Co-Ag-Cu compound CoAgCu (space group C2/m, no. 12), (110) surface, 10.1 Å film
functional: HSE
calculated energy band gap: 0.00 eV

Cu2ZnGeS4 (space group Fmm2)
functional: MN12-SX
calculated energy band gap: 1.46 eV
experimental value: Cu2ZnGeS4 (phase not stated): band gap 2.28 eV

TiW3 (space group Immm), (010) surface, 4.4 Å film
functional: HSEsol
calculated energy band gap: 0.00 eV

LaYRuCu, (110) film, about 7 Å thick
functional: rev-vdW-DF2
calculated energy band gap: 0.00 eV

calcium manganese ruthenium silicide CaMnRuSi<sub>2</sub> (space group I-4m2, no. 119), (100) surface, 7.9 Å film
functional: HSE
calculated energy band gap: 0.00 eV

NaAgCd<sub>2</sub>In<sub>2</sub>S<sub>6</sub> (space group Pm, no. 6)
functional: r²SCAN0
calculated energy band gap: 2.33 eV

Al5P4Sb (space group Imm2)
functional: r²SCAN
calculated energy band gap: 0.80 eV

Zr-Nb-Cu compound Zr<sub>3</sub>NbCu<sub>2</sub> (space group P4/mmm, no. 123), (101) surface, 9.3 Å film
functional: r²SCAN+D3(BJ)-ATM
calculated energy band gap: 0.00 eV

Ga<sub>6</sub>NP<sub>4</sub>As (space group R3, no. 146)
functional: SCAN+rVV10
calculated energy band gap: 0.58 eV

hafnium nickel silicide HfNi<sub>6</sub>Si<sub>6</sub> (space group P6/mmm, no. 191), (10-11) surface, 11.1 Å film
functional: SOGGA
calculated energy band gap: 0.00 eV

palladium platinum nickel telluride PdPtNiTe<sub>6</sub> (space group P312, no. 149)
functional: HSEsol
calculated energy band gap: 0.00 eV

Mn3Ga2Al (space group Cmmm), (100) surface, 3.8 Å film
functional: HSE
calculated energy band gap: 0.00 eV

magnesium zinc cadmium oxide MgZn<sub>2</sub>CdO<sub>4</sub> (space group Pmmm, no. 47)
functional: MS-B86bl
calculated energy band gap: 0.79 eV

Mn-Pd-Ga compound MnPdGa<sub>2</sub> (space group P4/mmm, no. 123)
functional: HSE12s
calculated energy band gap: 0.00 eV

molybdenum aluminum carbide Mo<sub>2</sub>AlC (space group R3m, no. 160), (11-20) surface, 9.0 Å film
functional: r²SCAN+SOC
calculated energy band gap: 0.00 eV

CsPO<sub>2</sub>H<sub>2</sub> (space group Pnma, no. 62), (100) surface, 12.7 Å film
functional: sX-LDA
calculated energy band gap: 5.89 eV

Rh5InAl4 (space group P4/mmm)
functional: HSE
calculated energy band gap: 0.00 eV

MgZn2S3 (space group Cmc21), (100) surface, 5.8 Å film
functional: HISS
calculated energy band gap: 4.73 eV

Nb2PtAl3 (space group P63/mmc), (10-10) surface, 9.0 Å film
functional: r²SCAN+SOC
calculated energy band gap: 0.00 eV

barium gadolinium palladium oxide BaGd<sub>2</sub>PdO<sub>5</sub> (space group P4/mbm, no. 127)
functional: HSE03
calculated energy band gap: 3.77 eV

RhPdZnGa (space group P4mm), (110) surface, 12.9 Å film
functional: HSE12
calculated energy band gap: 0.00 eV

InSe (space group C2/m)
functional: HSE06+D3(BJ)
calculated energy band gap: 1.11 eV
experimental value: InSe (γ): band gap 1.25 eV (direct, bulk)

Pt-Cu-Al compound PtCu<sub>2</sub>Al (space group C2/m, no. 12)
functional: GGA-PBEsol
calculated energy band gap: 0.00 eV

CoPt4 (space group R-3m)
functional: GGA-PBEsol
calculated energy band gap: 0.00 eV